[VASP (PBEsol, Makov-Payne)] fourfold vacancy beside Sn in HfO2 at Δμ(O) = −3 eV: lattice relaxation energy for the first electron = 1.39 eV, effective Hubbard U of the defect = -0.494 eV